[GGA-PBEsol] Ga2AlN3 (Cm): mean distance from the N site to its 4 nearest neighbours = 1.930 Å
[SevenNet-l3i5 (machine-learned potential)] BaCaAl7Ga (P2), -2% biaxial strain parallel to (010): volume = 22.2 Å³ per atom
[PW91] In2NS (R-3m): density of states within about 0.2 eV of the Fermi level = 0.250 states/eV per atom, mean Fermi velocity = 9.180 10⁵ m/s
[PBE+U] KCoVF6 (C2/c): largest spin moment on one atom = 2.790 μB
[GGA-PBEsol] Mg2CdZnO4 (P3m1), -1% biaxial strain parallel to (11-20): strain normal to the (11-20) plane = 1.182 %
[SevenNet-0+D3(BJ) (machine-learned potential)] W2Mo2Se7Te (P3m1): formation energy = -0.63 eV per atom
[GGA-PBE] Cr9GaGeSi (Pmm2): largest spin moment on one atom = 0.000 μB
[GGA-PBEsol] sylvanite (AuAgTe4), -1.5% biaxial strain parallel to (100) (remark: doubtful): energy relative to the unstrained cell = 2.964 meV/atom
[HSEsol] strontium metavanadate (Fm-3m): calculated band gap = 0.81 eV
[GGA-PBEsol] InGaAl2N4 (Cm), under uniaxial strain of +2.4% in the [010] direction: volume = 12.0 Å³ per atom
[GGA-PBE] cubic caesium antimonide, +2.4% (110) biaxial strain, out-of-plane dimension fixed: lowest optical phonon at the zone centre (negative if imaginary) = 24.87 cm⁻¹
[PBE+D3(BJ)] copper monoselenide (P4/nmm), +1.6% biaxial strain parallel to (001): lowest optical phonon at the zone centre (negative if imaginary) = 102.8 cm⁻¹